Computed values

r2SCAN+rVV10 gives zinc-blende InP in F-43m a density of 4.75 g/cm³, an energy above competing phases of -251 meV/atom and a cohesive energy of 3.45 eV/atom. In experiments on InP (F-43m), the density is 4810 kg/m³, or 4.81 g/cm³ (zincblende, 298 K) and the cohesive energy is 3.48 eV per atom.